DFT results

clean Mo(110) single-crystal surface, ordered monolayer of the phosphonic acid C11H26NO3P (R-PO(OH)2 → RPO3H* + ½ H2, R = 11-aminoundecyl) by BEEF-vdW on rev-vdW-DF2 geometries (remark: this kind of calculation missed its lab check) -> grafting density giving the lowest per-molecule energy (of 3.58, 4.09 and 4.77) 4.77 molecules/nm²
clean Al(111) single-crystal surface, ordered monolayer of the phosphonic acid C4H11O3P (R-PO(OH)2 → RPO3H* + ½ H2, R = butyl) by BEEF-vdW on rev-vdW-DF2 geometries (remark: this kind of calculation missed its lab check) -> grafting density giving the lowest per-molecule energy (of 3.63, 4.15 and 4.84) 4.15 molecules/nm²
clean Pt(111) single-crystal surface, ordered monolayer of the alcohol C12H26O (R-OH → RO* + ½ H2, R = dodecyl) by BEEF-vdW on rev-vdW-DF2 geometries (remark: this kind of calculation missed its lab check) -> grafting density giving the lowest per-molecule energy (of 3.75, 4.28 and 5) 3.75 molecules/nm²
alpha-phase Al₂O₃ with a clean exposed (11̄02) plane, ordered monolayer of the sulfonic acid C8H18O3S (R-SO3H → RSO3* + H*, R = octyl, H* on a surface anion) by BEEF-vdW on rev-vdW-DF2 geometries (remark: this kind of calculation missed its lab check) -> grafting density that minimizes the energy per molecule (candidates 2.74 and 4.11) 2.74 molecules/nm²
clean Rh(111) single-crystal surface, ordered monolayer of the phosphonic acid C12H27O3P (R-PO(OH)2 → RPO3H* + ½ H2, R = dodecyl) by rev-vdW-DF2 (remark: this kind of calculation missed its lab check) -> grafting density giving the lowest per-molecule energy (of 3.22, 4.02 and 4.6) 4.60 molecules/nm²
pristine (110) surface of rutile TiO₂, ordered monolayer of the carboxylic acid C13H26O2 (R-COOH → RCOO* + H*, R = dodecyl, H* on a surface anion) by rev-vdW-DF2 (remark: this kind of calculation missed its lab check; sensitive to the slab's thickness; at one density or more, not every molecule is bonded to the surface; at one density or more, protons moved, so the layer isn't quite the equation's product) -> grafting density giving the lowest per-molecule energy (of 2.61, 3.49 and 5.23) 2.61 molecules/nm²
bare monoclinic WO3(001), ordered monolayer of the thiol C6HF5S (R-SH → RS* + H*, R = pentafluorophenyl, H* on a surface anion) by rev-vdW-DF2 (remark: this kind of calculation missed its lab check; at one density or more, protons moved, so the layer isn't quite the equation's product) -> grafting density that minimizes the energy per molecule (candidates 1.84 and 3.69) 1.84 molecules/nm²
bare Ag(111), ordered monolayer of the phosphonic acid C6H6F9O3P (R-PO(OH)2 → RPO3H* + ½ H2, R = 1H,1H,2H,2H-perfluorohexyl) by r²SCAN+rVV10 on rev-vdW-DF2 geometries (remark: this kind of calculation missed its lab check) -> grafting density giving the lowest per-molecule energy (of 2.32, 2.78 and 3.47) 3.47 molecules/nm²
bare tetragonal SrTiO3(001), SrO-ended, ordered monolayer of the sulfonic acid C6H6O3S (R-SO3H → RSO3* + H*, R = phenyl, H* on a surface anion) by optB88-vdW on rev-vdW-DF2 geometries (remark: this kind of calculation missed its lab check; at one density or more, includes a rearrangement of the surface) -> grafting density giving the lowest per-molecule energy (of 2.2, 3.3 and 4.95) 2.20 molecules/nm²
Ge(111) with a full monolayer of atomic H in atop positions, ordered monolayer of the alkyne C6H10 (Ge-H* + R-C≡CH → Ge-CH=CHR*, R = butyl) by optB88-vdW on rev-vdW-DF2 geometries (remark: this kind of calculation missed its lab check) -> grafting density that minimizes the energy per molecule (candidates 3.61 and 4.81) 4.81 molecules/nm²
bare rutile GeO2(110), ordered monolayer of the amine C4H11N (R-NH2 → RNH2*, R = butyl) by optB88-vdW on rev-vdW-DF2 geometries (remark: this kind of calculation missed its lab check; sensitive to the slab's thickness; at one density or more, not every molecule is bonded to the surface) -> grafting density giving the lowest per-molecule energy (of 2.8, 3.74 and 4.2) 2.80 molecules/nm²
hydroxylated m-HfO₂(1̄11) (terminal OH: 2.3 per nm², bridging OH: 2.3 per nm²), ordered monolayer of the silanetriol C4H12O3Si (O-H* + R-Si(OH)3 → O-Si(OH)2R* + H2O, R = butyl) by rev-vdW-DF2 (remark: this kind of calculation missed its lab check; the silanes aren't cross-linked; at one density or more, protons moved, so the layer isn't quite the equation's product; at one density or more, includes a rearrangement of the surface) -> grafting density that minimizes the energy per molecule (candidates 2.29 and 4.58) 2.29 molecules/nm²
bare (100)-oriented MgO surface, ordered monolayer of the carboxylic acid C9H18O2 (R-COOH → RCOO* + H*, R = octyl, H* on a surface anion) by BEEF-vdW on rev-vdW-DF2 geometries (remark: this kind of calculation missed its lab check) -> grafting density giving the lowest per-molecule energy (of 3.25, 3.79 and 4.55) 4.55 molecules/nm²
bare θ-TaN(0001), ending in Ta, ordered monolayer of the carboxylic acid C5H10O2 (R-COOH → RCOO* + ½ H2, R = butyl) by BEEF-vdW on rev-vdW-DF2 geometries (remark: this kind of calculation missed its lab check; at one density or more, a carboxylate has bent over, and binds through its carbon too) -> grafting density giving the lowest per-molecule energy (of 3.84, 4.48 and 5.38) 3.84 molecules/nm²
clean Ir(111) single-crystal surface, ordered monolayer of the carboxylic acid C5H10O2 (R-COOH → RCOO* + ½ H2, R = butyl) by BEEF-vdW on rev-vdW-DF2 geometries (remark: this kind of calculation missed its lab check) -> grafting density giving the lowest per-molecule energy (of 3.93, 4.49 and 5.24) 3.93 molecules/nm²
clean wurtzite ZnO(101̄0), ordered monolayer of the carboxylic acid C13H23F3O2 (R-COOH → RCOO* + H*, R = 12,12,12-trifluorododecyl, H* on a surface anion) by optB88-vdW on rev-vdW-DF2 geometries (remark: this kind of calculation missed its lab check) -> grafting density giving the lowest per-molecule energy (of 2.39, 2.98 and 3.98) 2.98 molecules/nm²
bare β-Ga₂O₃(010), ordered monolayer of the amine C10H6F17N (R-NH2 → RNH2*, R = 1H,1H,2H,2H-perfluorodecyl) by r²SCAN+rVV10 on rev-vdW-DF2 geometries (remark: this kind of calculation missed its lab check) -> grafting density that minimizes the energy per molecule (candidates 1.46 and 2.91) 1.46 molecules/nm²
bare (100)-oriented ZrN surface, ordered monolayer of the amine C18H39N (R-NH2 → RNH2*, R = octadecyl) by BEEF-vdW on rev-vdW-DF2 geometries (remark: this kind of calculation missed its lab check) -> grafting density giving the lowest per-molecule energy (of 3.18, 3.82 and 4.77) 4.77 molecules/nm²